First-principles data

Ba3Fe3Si2TaO14 in P321, neutral Ta-on-Fe antisite, 46-atom cell | DD-r2SCANH (remark: not the ground state) | calculated widest gap near the Fermi level: 1.977 eV | calculated gap between filled and empty levels: 1.167 eV | net spin moment of the cell: 23 μB | largest spin moment on one atom: 4.071 μB